Calculations on Na on Zr's site in HfZrO4 [P21] (an ordered alloy, with the pure elements as reservoirs) with rev-vdW-DF2 with HSE06 band edges (remark: not checked against measurements) yield an E_form (E_F at midgap) of 6.51 eV and a most stable charge state with the Fermi level at midgap of -3 e. With rev-vdW-DF2 with HSE06 band edges, we obtain for Sb_Sc in monoclinic ordered Sc0.125Al0.875N [Cm] (ordered alloy, chemical potentials referenced to the elemental phases) (remark: not checked against measurements) an E_form (E_F at midgap) of 5.70 eV and a most stable charge state with the Fermi level at midgap of 2 e. With rev-vdW-DF2 with HSE06 band edges, we obtain for Co_i in h-boron nitride [P63/mmc] (each chemical potential set to the energy per atom of the pure element) (remark: a lower state may be missing; not checked against measurements) an E_form (E_F at midgap) of 3.39 eV and a most stable charge state with the Fermi level at midgap of 1 e. With rev-vdW-DF2 with HSE06 band edges, we obtain for N_i in cubic dysprosium oxide (each chemical potential set to the energy per atom of the pure element) (remark: a lower state may be missing; the guest's 4f shell is frozen; not checked against measurements) an E_form (E_F at midgap) of 3.81 eV and a most stable charge state with the Fermi level at midgap of 0.00 e. With hybrid DFT (HSE06), we obtain for H on Sb's site in AlSb [F-43m] (with the pure elements as reservoirs) (remark: not checked against measurements) an E_form (E_F at midgap) of 3.40 eV, a most stable charge state with the Fermi level at midgap of 0.00 e, an energy of formation for net charge +2 with the electron chemical potential at the VBM of 2.42 eV, an energy of formation for net charge 0 with the electron chemical potential at the VBM of 3.40 eV and an energy of formation for net charge -2 with the electron chemical potential at the VBM of 5.33 eV. With hybrid DFT (HSE06), we obtain for Cl_i in cristobalite-like germanium diselenide [I-42d] (each chemical potential set to the energy per atom of the pure element) (remark: a lower state may be missing; not checked against measurements) an E_form (E_F at midgap) of 1.26 eV, a most stable charge state with the Fermi level at midgap of 1 e, an energy of formation for net charge +1 with the electron chemical potential at the VBM of 0.03 eV and an energy of formation for net charge -1 with the electron chemical potential at the VBM of 2.96 eV. Calculations on Cl_i in InAs (indium arsenide) (each chemical potential set to the energy per atom of the pure element) with hybrid DFT (HSE06) (remark: a lower state may be missing; not checked against measurements) yield an E_form (E_F at midgap) of 0.77 eV, a most stable charge state with the Fermi level at midgap of 1 e and an energy of formation for net charge +1 with the electron chemical potential at the VBM of 0.56 eV. Calculations on W_i in 3C-silicon carbide [F-43m] (each chemical potential set to the energy per atom of the pure element) with hybrid DFT (HSE06) (remark: a lower state may be missing; a hybrid suits this metal reservoir poorly; not checked against measurements) yield an E_form (E_F at midgap) of 10.00 eV, a most stable charge state with the Fermi level at midgap of 1 e, an energy of formation for net charge +4 with the electron chemical potential at the VBM of 6.87 eV, an energy of formation for net charge +3 with the electron chemical potential at the VBM of 7.17 eV, an energy of formation for net charge +2 with the electron chemical potential at the VBM of 7.83 eV and an energy of formation for net charge +1 with the electron chemical potential at the VBM of 8.89 eV. Calculations on Ni_Pb in tetragonal lead titanate (each chemical potential set to the energy per atom of the pure element) with r2SCAN with HSE06 band edges (remark: not checked against measurements) yield an E_form (E_F at midgap) of 1.18 eV and a most stable charge state with the Fermi level at midgap of 0.00 e. With hybrid DFT (HSE06), we obtain for Zn on Li's site in ferroelectric LiNbO3 [R3c] (with the pure elements as reservoirs) (remark: not checked against measurements) an E_form (E_F at midgap) of 0.87 eV, a most stable charge state with the Fermi level at midgap of 1 e, an energy of formation for net charge +1 with the electron chemical potential at the VBM of -1.74 eV and an energy of formation for net charge 0 with the electron chemical potential at the VBM of 2.97 eV. Calculations on Li_i in alpha-germanium telluride [R3m] (each chemical potential set to the energy per atom of the pure element) with rev-vdW-DF2 with HSE06 band edges (remark: a lower state may be missing; not checked against measurements) yield an E_form (E_F at midgap) of -0.38 eV and a most stable charge state with the Fermi level at midgap of 1 e. With hybrid DFT (HSE06), we obtain for interstitial Pt in 2H-WSe2 [P63/mmc] (with the pure elements as reservoirs) (remark: a lower state may be missing; a hybrid suits this metal reservoir poorly; not checked against measurements) an E_form (E_F at midgap) of 2.02 eV, a most stable charge state with the Fermi level at midgap of 0.00 e and an energy of formation for net charge 0 with the electron chemical potential at the VBM of 2.02 eV. Calculations on Y_Al in alpha-alumina [R-3c] (each chemical potential set to the energy per atom of the pure element) with rev-vdW-DF2 with HSE06 band edges (remark: not checked against measurements) yield an E_form (E_F at midgap) of 1.28 eV and a most stable charge state with the Fermi level at midgap of 0.00 e. With hybrid DFT (HSE06), we obtain for Mn on In's site in zinc-blende InP [F-43m] (with the pure elements as reservoirs) (remark: a hybrid suits this metal reservoir poorly; not checked against measurements) an E_form (E_F at midgap) of -0.25 eV, a most stable charge state with the Fermi level at midgap of -1 e, an energy of formation for net charge 0 with the electron chemical potential at the VBM of 0.23 eV and an energy of formation for net charge -1 with the electron chemical potential at the VBM of 0.46 eV. With rev-vdW-DF2 with HSE06 band edges, we obtain for Se_O in MgO (magnesium oxide) (each chemical potential set to the energy per atom of the pure element) (remark: not checked against measurements) an E_form (E_F at midgap) of 7.77 eV and a most stable charge state with the Fermi level at midgap of 0.00 e. Calculations on Bi on Ga's site in wurtzite GaN [P63mc] (with the pure elements as reservoirs) with hybrid DFT (HSE06) (remark: not checked against measurements) yield an E_form (E_F at midgap) of 4.88 eV, a most stable charge state with the Fermi level at midgap of 1 e, an energy of formation for net charge +2 with the electron chemical potential at the VBM of 1.89 eV, an energy of formation for net charge +1 with the electron chemical potential at the VBM of 3.27 eV and an energy of formation for net charge 0 with the electron chemical potential at the VBM of 5.29 eV. With rev-vdW-DF2 with HSE06 band edges, we obtain for Fe_Mg in normal spinel magnesium aluminate (each chemical potential set to the energy per atom of the pure element) (remark: not checked against measurements) an E_form (E_F at midgap) of 3.96 eV and a most stable charge state with the Fermi level at midgap of 1 e. Calculations on Zr_Ca in cubic CaF2 (calcium fluoride) [Fm-3m] (each chemical potential set to the energy per atom of the pure element) with r2SCAN with HSE06 band edges (remark: not checked against measurements) yield an E_form (E_F at midgap) of -0.15 eV and a most stable charge state with the Fermi level at midgap of 2 e. Calculations on Ta_i in tetragonal rutile tin dioxide (each chemical potential set to the energy per atom of the pure element) with rev-vdW-DF2 with HSE06 band edges (remark: a lower state may be missing; an unsure finite-size correction; not checked against measurements) yield an E_form (E_F at midgap) of -3.98 eV and a most stable charge state with the Fermi level at midgap of 5 e. Calculations on Ru_B in zinc-blende boron phosphide [F-43m] (each chemical potential set to the energy per atom of the pure element) with hybrid DFT (HSE06) (remark: a hybrid suits this metal reservoir poorly; not checked against measurements) yield an E_form (E_F at midgap) of 2.70 eV, a most stable charge state with the Fermi level at midgap of 1 e, an energy of formation for net charge +1 with the electron chemical potential at the VBM of 1.72 eV, an energy of formation for net charge 0 with the electron chemical potential at the VBM of 2.88 eV and an energy of formation for net charge -1 with the electron chemical potential at the VBM of 4.52 eV. With rev-vdW-DF2 with HSE06 band edges, we obtain for Ru_Cd in zinc-blende cadmium sulfide (each chemical potential set to the energy per atom of the pure element) (remark: not checked against measurements) an E_form (E_F at midgap) of 2.78 eV and a most stable charge state with the Fermi level at midgap of 1 e. Calculations on Al_C in diamond (carbon) (each chemical potential set to the energy per atom of the pure element) with r2SCAN with HSE06 band edges (remark: not converged with the cell's size; not checked against measurements) yield an E_form (E_F at midgap) of 6.42 eV and a most stable charge state with the Fermi level at midgap of -1 e. Calculations on Ru on Ti's site in rutile TiO2 [P42/mnm] (with the pure elements as reservoirs) with r2SCAN with HSE06 band edges (remark: not checked against measurements) yield an E_form (E_F at midgap) of 6.66 eV and a most stable charge state with the Fermi level at midgap of 1 e. With rev-vdW-DF2 with HSE06 band edges, we obtain for Rh on Zr's site in ZrO2 [Pca21] (with the pure elements as reservoirs) (remark: not checked against measurements) an E_form (E_F at midgap) of 9.04 eV and a most stable charge state with the Fermi level at midgap of -1 e. With rev-vdW-DF2 with HSE06 band edges, we obtain for Mg_i in AlN (aluminum nitride) (each chemical potential set to the energy per atom of the pure element) (remark: a lower state may be missing; not checked against measurements) an E_form (E_F at midgap) of 4.66 eV and a most stable charge state with the Fermi level at midgap of 2 e. Calculations on Ce_Si in beta-silicon nitride (each chemical potential set to the energy per atom of the pure element) with hybrid DFT (HSE06) (remark: a hybrid suits this metal reservoir poorly; not checked against measurements) yield an E_form (E_F at midgap) of 2.36 eV, a most stable charge state with the Fermi level at midgap of 0.00 e, an energy of formation for net charge +1 with the electron chemical potential at the VBM of 2.23 eV, an energy of formation for net charge 0 with the electron chemical potential at the VBM of 2.36 eV, an energy of formation for net charge -1 with the electron chemical potential at the VBM of 5.41 eV and an energy of formation for net charge -3 with the electron chemical potential at the VBM of 16.79 eV. Calculations on P_i in rhombohedral indium monoselenide (each chemical potential set to the energy per atom of the pure element) with r2SCAN+rVV10 with HSE06 band edges (remark: a lower state may be missing; not checked against measurements) yield an E_form (E_F at midgap) of 1.94 eV and a most stable charge state with the Fermi level at midgap of 0.00 e. Calculations on P_Si in zircon (ZrSiO4) (each chemical potential set to the energy per atom of the pure element) with hybrid DFT (HSE06) (remark: not checked against measurements) yield an E_form (E_F at midgap) of 1.33 eV, a most stable charge state with the Fermi level at midgap of 1 e, an energy of formation for net charge +1 with the electron chemical potential at the VBM of -1.89 eV, an energy of formation for net charge -1 with the electron chemical potential at the VBM of 9.38 eV and an energy of formation for net charge -2 with the electron chemical potential at the VBM of 15.74 eV. Calculations on Y_Ta in B-tantalum pentoxide [C2/c] (each chemical potential set to the energy per atom of the pure element) with r2SCAN with HSE06 band edges (remark: not checked against measurements) yield an E_form (E_F at midgap) of 1.15 eV and a most stable charge state with the Fermi level at midgap of -2 e. Calculations on K_Ge in tetragonal ordered Ge0.25Si0.75 [P-4m2] (ordered alloy, chemical potentials referenced to the elemental phases) with hybrid DFT (HSE06) (remark: not checked against measurements) yield an E_form (E_F at midgap) of 4.96 eV, a most stable charge state with the Fermi level at midgap of 0.00 e, an energy of formation for net charge +1 with the electron chemical potential at the VBM of 4.56 eV, an energy of formation for net charge 0 with the electron chemical potential at the VBM of 4.96 eV and an energy of formation for net charge -1 with the electron chemical potential at the VBM of 5.53 eV. With hybrid DFT (HSE06), we obtain for In on Al's site in YAG (Y3Al5O12) [Ia-3d] (on the 16a site with 6 O neighbours at a mean 1.92 Å, with the pure elements as reservoirs) (remark: not checked against measurements) an E_form (E_F at midgap) of 4.39 eV, a most stable charge state with the Fermi level at midgap of 0.00 e and an energy of formation for net charge 0 with the electron chemical potential at the VBM of 4.39 eV. Calculations on B_Si in FeSi-type ruthenium monosilicide [P213] (each chemical potential set to the energy per atom of the pure element) with r2SCAN with HSE06 band edges (remark: an unsure finite-size correction; not checked against measurements) yield an E_form (E_F at midgap) of 1.80 eV and a most stable charge state with the Fermi level at midgap of -1 e.